Computed values

[DD-PBE0 on HSE06 geometries] monoclinic hafnium oxide in P21/c, no. 14, La-C pair (La(Hf)–C(O)), charge 0, spin 1/2, on the O site with 4 Hf at a mean 2.20 Å, about C1 symmetry, nucleus: Hf with 6 O at 2.00 to 2.35 Å and 1 C at 2.13 Å, 2.13 Å from the atom with the most spin: net spin on the atom (in its Voronoi cell) = 0.005 electrons